Simulation summary

Q: What does r2SCAN+rVV10 give for TiNb4Se8 (P63/mmc) (remark: the magnetic order is undecided)?
A: The maximum local moment m_max is 0.49 μB, the volume magnetization μ0M is 0.00 T and the absolute DOS spin polarization at EF is 0.00 %.